DFT results

Within rVV10, Pb3Zn3Te4Se2 (P1) is found to have a mean distance from Te to its 3 nearest neighbours of 2.826 Å.
Within r²SCAN+D3(BJ), InSb3STe3Se2 (Cm) is found to have a mean distance from Te to its 3 nearest neighbours of 2.949 Å and a mean distance from Se to its 3 nearest neighbours of 2.822 Å.
triclinic NaBaAgSnTe₃S (P1) was studied in r²SCAN, where its mean distance from Te to its 3 nearest neighbours equals 2.979 Å.
Within r²SCAN, AgAlSiTe2Se2 (C2) is found to have a mean distance from Te to its 3 nearest neighbours of 2.643 Å and a mean distance from Se to its 3 nearest neighbours of 2.485 Å.
Within r²SCAN+D3(BJ), monoclinic Pt₃Se₄TeS (Cm) is found to have a mean distance from Te to its 3 nearest neighbours of 2.631 Å and a mean distance from S to its 3 nearest neighbours of 2.436 Å.
ZnGa2STeSe2 (P1) was studied in r²SCAN, where its mean distance from Te to its 3 nearest neighbours equals 2.615 Å.
monoclinic Sn₂Ge₄Se₂TeS₃ (Cm) was studied in PBEsol, where its mean distance from Te to its 3 nearest neighbours equals 2.856 Å and its mean distance from S to its 3 nearest neighbours equals 2.593 Å.
Within r²SCAN+D3(BJ), monoclinic Hf₂ZrS₂Te₄ (C2/m) is found to have a mean distance from Te to its 3 nearest neighbours of 2.895 Å.